Calculated properties

At the r²SCAN level, a neutral ruthenium vacancy (next to 2 Al and 6 Ti) in Ti2Ru3RhAl2 (Pmm2) (32-atom supercell) shows a density of states within about 0.4 eV of the Fermi energy of 0.379 states/eV per atom.